ωB97M-V//ωB97X-D3(BJ) run on the gas-phase dissociation SiMe2(OEt)2⁺ → SiMe2(OEt) + OEt⁺ (rearranged) (remark: not checked against measurements) finished: dissociation energy at 0 K = 2.33 eV